Computed values

Sc2InN3 in Cmcm
functional: HSE06
calculated largest gap near E_F: 1.758 eV
calculated energy separation between the highest filled and lowest empty states: 1.758 eV

thallium zirconium sulfide (Tl2ZrS3) in P2_1/m, #11, Sb_Zr center, on 1 of 4 sublattice sites
functional: rVV10
calculated largest gap near E_F: 0.840 eV
calculated energy separation between the highest filled and lowest empty states: 0.000 eV

tin mercury selenide (SnHg3Se4) in I-42m, #121, Al_Sn center, on 1 of 4 sublattice sites
functional: HSE06
calculated largest gap near E_F: 0.450 eV
calculated energy separation between the highest filled and lowest empty states: 0.000 eV

Sc3Ga2Al3N8 in P3m1, neutral Al vacancy (site 3 of 3), 64-atom cell
functional: HISS
calculated largest gap near E_F: 1.625 eV
calculated energy separation between the highest filled and lowest empty states: 0.965 eV
M_tot per cell: 3 μB
maximum local spin moment: 0.706 μB